Simulation summary

Ni₂Ga₂Si (space group P3̄m1) | PET-OMat-S (machine-learned potential) | formation energy -0.4 eV/atom
SrCoAl6 (space group P4/mmm) | PET-OMat-S (machine-learned potential) | formation energy -0.3 eV/atom
Cs4Sn4BrCl11 (space group Pm) | rev-vdW-DF2 | formation energy -1.6 eV/atom
BaSr₂Sb₂ (space group P3̄m1) | HSE06 | formation energy -1.2 eV/atom
La2CuAl (space group Pmm2) | mBEEF | formation energy -0.3 eV/atom
MoWGe₂Si₂ (space group Cmmm) | r2SCAN | formation energy -0.2 eV/atom
ZrMoGe₂Sb₂ (space group P4mm) | BEEF-vdW | formation energy -0.3 eV/atom
RbNaPH (space group P3m1) | RPA@r2SCAN | formation energy -0.4 eV/atom
Sc₂NiSb (space group Amm2) | AM05 | formation energy -0.7 eV/atom
Pb₂GeSn (space group R3̄m) | PET-MAD-S 1.6 (machine-learned potential) | formation energy 0.2 eV/atom
ZrZnGa₂ (space group P4/mmm) | BEEF-vdW | formation energy -0.5 eV/atom
MgAg₂SiTe₄ (space group I4̄2m) | r2SCAN | formation energy -0.3 eV/atom
Ag₃PSe₄ (space group P4̄3m) | r2SCAN | formation energy -0.1 eV/atom
AuHg₂BSe₄ (space group I4̄) | WC | formation energy -0.1 eV/atom
TiNbRu₃Ag (space group Amm2) | HSE06 | formation energy -0.3 eV/atom
TiSi₄C₅ (space group P3m1) | PBEsol | formation energy -0.2 eV/atom
Cu₂SnCl₆ (space group R3) | HSE06+D3(BJ) | formation energy -0.9 eV/atom
Ti₃Te₄ (space group R3̄m) | r2SCAN+rVV10 | formation energy -0.7 eV/atom
GaAl₂BAs₄ (space group P3m1) | PBEsol | formation energy -0.1 eV/atom
Al₈As₅Sb₃ (space group R3m) | r2SCAN | formation energy -0.5 eV/atom
CaZrSi₂O₇ (space group C2) | LDA (remark: doubtful: it includes the strain energy of another functional's geometry) | formation energy -3.5 eV/atom
germanium diiodide (GeI₂) (space group R3̄m) | HSE06 (remark: doubtful: it includes the strain energy of another functional's geometry) | formation energy -0.4 eV/atom; vs experiment: GeI2 (P-3m1): formation enthalpy -92 kJ/mol (298 K)
TaPtS₃Se (space group P3m1) | MS0 (remark: doubtful: it includes the strain energy of another functional's geometry) | formation energy -0.6 eV/atom
TiAs2O6Br2 (space group P-3) | SCAN+rVV10 | formation energy -1.7 eV/atom